Crystal; Symmetry; Case; Method; Remark; Result
Pt2ZnCoO4; P2/m, no. 10; (100) biaxial strain, ε = -2%; PBEsol; -; V/N 10 A^3/atom
NiAl; P-6m2, no. 187; -; PBE; -; lowest optical-branch frequency at the BZ center (negative for an imaginary mode) 214.4 1/cm
Al4AsP3; P-43m; -; PBEsol; -; V/N 21 A^3/atom
PtTe2; P-3m1; -; rev-vdW-DF2; -; "mean density of states in a window of roughly ±0.2 eV centred on E_F 0.432 states/eV per atom; ⟨v_F⟩ 5.668 10⁵ m/s"
K2AgAlCl6; Fm-3m, no. 225; -; LDA; doubtful; m_h* (harmonic average over directions) 0.991 mₑ
NaCuO; P4/mmm, no. 123; -; rSCAN; doubtful: it includes the strain energy of another functional's geometry; ΔH_f -1.0 eV atom⁻¹
HfZrN2; P-6m2; -; PBEsol; doubtful; ⟨v_F⟩ 4.781 10⁵ m/s
AlB5As6; Amm2, no. 38; -; rev-vdW-DF2; -; "mass per unit volume 3.735 g/cm3; ⟨d_NN⟩ 1.994 Å; cell length b 3.480 Å; length of lattice vector c 18.45 Å; first-shell ⟨d⟩ at the As site 1.993 Å"
GaAlP2; P-4m2; -; PBEsol; doubtful; conduction-band effective mass 0.41 mₑ
ZrSn4S10; P-3m1, no. 164; -; PBE+D3(BJ); -; V/N 22 A^3/atom
HfTiO4; P21/c, no. 14; uniaxial strain ε = -2% along [100]; r2SCANh; -; theoretical E_g^dir 3.497 eV
SrCuOS; Pm, no. 6; -; RPBE; doubtful: it includes the strain energy of another functional's geometry; ΔH_f -1.2 eV atom⁻¹
TiF2Cl2; Cmmm, no. 65; -; r2SCAN+D3(BJ); doubtful; m_h* (harmonic average over directions) 1.520 mₑ
TaNb3; Pm-3n, no. 223; constrained to the TaMo3 lattice; revPBE; -; mean density of states in a window of roughly ±0.2 eV centred on E_F 1.288 states/eV per atom
Bi4Se3Te3; Pm, no. 6; -; PBE+D3; doubtful; m_h* (harmonic average over directions) 0.343 mₑ
Fe4Co3Ni; Cmmm, no. 65; -; MEAM (force field); -; B_0 207 GPa